When PtNiAl<sub>3</sub> [P3m1] is calculated with PET-OMat-S (machine-learned potential), the E<sub>f</sub> is -0.79 eV/atom.
When Ti<sub>2</sub>NbVSi<sub>8</sub> [C222] (under +2.25% shear between [010] and [100]) is calculated with GGA-PBEsol, the average nearest-neighbour interatomic distance is 2.498 angstrom, the minimum distance from Ti to its nearest neighbors is 2.525 angstrom and the longest center-to-vertex distance in the Ti coordination polyhedron is 2.779 angstrom.
We ran SevenNet-l3i5 (machine-learned potential) on PbCdF<sub>4</sub> [P4/mmm] and found that its E<sub>f</sub> is -2.32 eV/atom.
We ran rev-vdW-DF2 on SnZnSSe [P-6m2] and found that its lattice constant a is 3.879 angstrom, its unit-cell parameter c is 17.92 angstrom, its ρ<sub>calc</sub> is 4.196 g/cc, its average nearest-neighbour interatomic distance is 2.491 angstrom, its minimum distance from S to its nearest neighbors is 2.242 angstrom and its longest center-to-vertex distance in the S coordination polyhedron is 2.242 angstrom.
We ran HSE on a sheet of Zr4S4Te3Se (on the lattice of Sn4S4Te3Se) (remark: doubtful) and found that its conduction band minimum below the vacuum level is 4.70 eV.
We ran PET-OMAD-S (machine-learned potential) on fluorite-type cobalt disilicide (under biaxial strain of -2.25% in the (111) plane) and found that its strain-induced change in total energy is 13.13 meV per atom and its ⟨σ<sub>∥</sub>⟩ (tension positive) is -6.604 GPa.
We ran MACE-MPA-0 (machine-learned potential) on Co4GeSi3 [R3] and found that its volume per atom is 11.1 A^3/atom.
When an atomically thin sheet of Ga<sub>2</sub>SeS (uniaxially strained by +2% along a shortest lattice vector) is calculated with PW91 (remark: doubtful), the VBM depth below vacuum is 5.91 eV.
We ran PBE+D3(BJ) on K2Na2OCl2 [I4/mmm] (on the lattice of K2Na2OBr2) and found that its calculated band-gap energy is 1.17 eV.
We ran WC on SrCaRu2O6 [Imm2] (+2% uniaxial strain along [100]) and found that its net magnetization is 0.36 μ_B/atom.
We ran PET-OMat-S (machine-learned potential) on Zn<sub>3</sub>Mn [Pm-3m] (remark: not the ground state; without LO-TO splitting) and found that its highest Γ-point phonon frequency is 253 cm^-1.
We ran r2SCAN+rVV10 on TaSnPt<sub>2</sub>Se<sub>8</sub> [P2/m] (remark: doubtful: it includes the strain energy of another functional's geometry) and found that its E<sub>f</sub> is -0.49 eV/atom.
We ran GGA-PBE on cubic perovskite SrCoO3 [Pm-3m] (no spin) and found that its lattice constant a is 3.817 angstrom, its ρ<sub>calc</sub> is 5.809 g/cc and its average nearest-neighbour interatomic distance is 2.067 angstrom. In experiments on SrCoO3 (cubic perovskite, Pm-3m), a = 3.829 Å (single crystal, high-pressure synthesis). In experiments on SrCoO3 (perovskite, Pm-3m), the density is 5.605 g/cm³ (from unit-cell volume).
When In<sub>2</sub>PAs [P-4m2] (under +4.5% shear between [001] and [100]) is calculated with SevenNet-l3i5+D3(BJ) (machine-learned potential) (remark: without LO-TO splitting), the highest Γ-point phonon frequency is 322 cm^-1.
We ran GGA-PBE on FeCo3PtNi3 [P4mm] (+2% uniaxial strain along [001]) and found that its net magnetization is 1.28 μ_B/atom.
When PtAg<sub>3</sub> [Pm-3m] is calculated with GGA-PBEsol (remark: doubtful), the ρ<sub>calc</sub> is 13.39 g/cc.
When MgZn<sub>5</sub>Te<sub>6</sub> [R3] is calculated with GGA-PBE, the average electron effective mass is 0.10 m_e.
We ran GGA-PBEsol on Sr2PbZrO6 [Fm-3m] (at 2.5 GPa) and found that its lowest optical phonon frequency at Γ (imaginary shown as negative) is -195.1 cm^-1.
When ScBN2 [R32] is calculated with rev-vdW-DF2, the ρ<sub>calc</sub> is 3.042 g/cc, the average nearest-neighbour interatomic distance is 1.611 angstrom, the lattice constant a is 4.991 angstrom, the unit-cell parameter c is 19.08 angstrom and the ⟨d⟩ from the Sc site to its 3 NNs is 2.029 angstrom.
We ran GGA-PBEsol on TiNbGeSi<sub>3</sub> [C2] (under uniaxial strain of -1% in the [100] direction) and found that its lattice constant a is 4.776 angstrom, its b is 8.341 angstrom, its unit-cell parameter c is 4.942 angstrom, its ρ<sub>calc</sub> is 5.729 g/cc, its average nearest-neighbour interatomic distance is 2.555 angstrom and its minimum distance from Si to its nearest neighbors is 2.537 angstrom.
We ran LAK on Ga3Al3N4P2 [Cm] (remark: doubtful: it includes the strain energy of another functional's geometry) and found that its E<sub>f</sub> is -0.76 eV/atom.
We ran GGA-PBEsol on Zn3S2Te [I-4m2] and found that its calculated band-gap energy is 1.14 eV.
We ran r²SCAN on PbRuO<sub>3</sub> [Pm-3m] and found that its volume per atom is 12.4 A^3/atom.
When AgLaTa<sub>2</sub>O<sub>7</sub> [P4/mmm] is calculated with MACE-MPA-0+D3(BJ) (machine-learned potential), the volume per atom is 14.9 A^3/atom.
When germanium [P6<sub>3</sub>/mmc] is calculated with optB88-vdW, the density of states within about 0.2 eV of the Fermi energy is 0.448 states/eV per atom.
When HfTiV<sub>2</sub>O<sub>8</sub> [Imm2] (under biaxial strain of +0.8% in the (001) plane) is calculated with PBE+rVV10L, the net magnetization is 0.17 μ_B/atom.
We ran HSE on Hf<sub>3</sub>VO<sub>8</sub> [P-4m2] and found that its maximum local spin moment is 0.877 μ_B.
When Mg<sub>10</sub>GeBi [C2] (under biaxial strain of +0.8% in the (001) plane) is calculated with AM05 (remark: doubtful), the strain-induced change in total energy is 0.614 meV per atom.
When Pt<sub>3</sub>PdSi<sub>4</sub> [Pm] (+2% strain along the [100] axis, no transverse cell relaxation) is calculated with SevenNet-0 (machine-learned potential), the strain-induced change in total energy is 3.571 meV per atom and the uniaxial stress σ (positive in tension) is 3.611 GPa.
We ran GGA-PBE on Co<sub>2</sub>Cu<sub>2</sub>InGa [P-6m2] and found that its net magnetization is 0.34 μ_B/atom.
We ran GGA-PBE on La<sub>2</sub>FeAlO<sub>6</sub> [R-3] (remark: doubtful) and found that its m<sub>h</sub>* (harmonic average over directions) is 1.912 m_e.
We ran MACE-MPA-0 (machine-learned potential) on Li<sub>9</sub>Pb<sub>4</sub> [P6<sub>3</sub>/mmc] and found that its lowest optical phonon frequency at Γ (imaginary shown as negative) is 14.10 cm^-1.